compound, symmetry, case, method, average nearest-neighbor distance ⟨dNN⟩ [Å], shortest F–neighbor distance in the first coordination shell [Å], longest F bond length in the first coordination shell [Å]
KAlF4, "I-4m2, tetragonal", shear strain of +3% between the [100] and [001] directions, PBE, 1.885, 1.703, 1.705